Computed values

## YB3O6 (yttrium metaborate) [Ibam], +1.2% equibiaxial strain in (100)
r2SCAN+SOC results
directional harmonic mean hole mass ⟨1/m_h*⟩⁻¹: 2.186 m_0
strain energy per atom: 3.564 meV atom⁻¹
mean in-plane stress (negative in compression): 4.746 GPa

## Ga2Al2AsSb3 [R3m], -1.5% uniaxial strain along [0001]
LDA results
directional harmonic mean hole mass ⟨1/m_h*⟩⁻¹: 0.113 m_0
strain energy per atom: 2.030 meV atom⁻¹
σ_uniaxial (tensile > 0): -1.632 GPa

## ordered W0.5Mo0.5S0.5Se1.5 [P3m1], +3% equibiaxial strain in (0001)
TASK results
remark: doubtful: the gap is so narrow that the bands may be inverted
directional harmonic mean hole mass ⟨1/m_h*⟩⁻¹: 0.649 m_0

## Na2As2SnS6 [P-3]
PBE results
directional harmonic mean hole mass ⟨1/m_h*⟩⁻¹: 1.097 m_0